Calculated properties

Crystal  Symmetry  Method  Result
TiRu  R3̄m  PBEsol+DMFT  max. long-lived d moment (PM state) 0.016 μ_B; largest equal-time local magnetic moment of any d shell 1.555 μ_B; quasiparticle mass renormalization 1.116
CrB-type niobium monoboride  -  PBEsol+DMFT  max. long-lived d moment (PM state) 0.031 μ_B; largest equal-time local magnetic moment of any d shell 1.682 μ_B; quasiparticle mass renormalization 1.070
GaCoMn₂  F4̄3m  PBEsol+DMFT  max. long-lived d moment (PM state) 3.250 μ_B; largest equal-time local magnetic moment of any d shell 3.481 μ_B
B2 TiAl  Pm-3m  PBEsol+DMFT  max. long-lived d moment (PM state) 0.298 μ_B; largest equal-time local magnetic moment of any d shell 1.663 μ_B; quasiparticle mass renormalization 1.260